{"compound": "ordered Zr0.8Ti0.2In", "space_group": "P4/mmm, #123", "system": "neutral In_Ti center, 40-atom cell, from the pure elements", "method": "PET-OMat-S (machine-learned potential)", "defect formation energy [eV]": 0.6}
{"compound": "BeCu2Cl4", "space_group": "I-42m, #121", "system": "neutral Cu_i center, 35-atom cell, from the pure elements", "method": "BEEF-vdW", "remark": "doubtful: it includes the strain energy of another functional's geometry", "defect formation energy [eV]": 2.8}
{"compound": "Bi2Sb2S3Te3", "system": "neutral V_Bi center in a sheet, 20-atom cell, from the pure elements", "method": "optB86b-vdW", "remark": "doubtful: it includes the strain energy of another functional's geometry", "defect formation energy [eV]": 2.7}
{"compound": "TiTaV2O6", "space_group": "R3, #146", "system": "neutral Ta_V center (site 1 of 2), 40-atom cell, from the pure elements", "method": "DFT (PBEsol)", "defect formation energy [eV]": 0.8}
{"compound": "TiTaNb2N4", "space_group": "P4mm, #99", "system": "neutral Nb_Ti center, 32-atom cell, from the pure elements", "method": "r2SCAN meta-GGA", "defect formation energy [eV]": 1.3}
{"compound": "TiTa2VSi8", "space_group": "C2, #5", "system": "neutral Vac_Si center (next to 2 Si, 2 Ti and 2 V), 36-atom cell, from the pure elements", "method": "PET-MAD-S 1.6 (machine-learned potential)", "defect formation energy [eV]": -0.3}
{"compound": "Cs2LiBi", "space_group": "Cmcm, #63", "system": "neutral V_Bi center, 32-atom cell, from the pure elements", "method": "r2SCAN+rVV10", "defect formation energy [eV]": 3.3}
{"compound": "Hg2Zn6S5Se3", "space_group": "R3m, #160", "system": "neutral V_S center (site 1 of 5), 48-atom cell, from the pure elements", "method": "r2SCAN meta-GGA", "defect formation energy [eV]": 1.0}
{"compound": "LaAu4ZnAl2", "space_group": "R-3m, #166", "system": "neutral V_Al center, 32-atom cell, from the pure elements", "method": "HSE06 hybrid DFT", "remark": "doubtful: it includes the strain energy of another functional's geometry", "defect formation energy [eV]": 1.3}
{"compound": "ScHfPt4Si2", "space_group": "Amm2, #38", "system": "neutral V_Hf center, 32-atom cell, from the pure elements", "method": "HSE06 hybrid DFT", "remark": "doubtful: it includes the strain energy of another functional's geometry", "defect formation energy [eV]": 3.7}
{"compound": "Zr2Co2Al", "space_group": "P4/mbm", "system": "neutral Co-on-Al antisite, 30-atom cell, from the pure elements", "method": "r2SCAN meta-GGA", "defect formation energy [eV]": 0.6}
{"compound": "TiMo3S6Se2", "space_group": "Pmm2", "system": "neutral Mo vacancy (next to 6 S), 24-atom cell, from the pure elements", "method": "r2SCAN meta-GGA", "remark": "doubtful: it includes the strain energy of another functional's geometry", "defect formation energy [eV]": 4.5}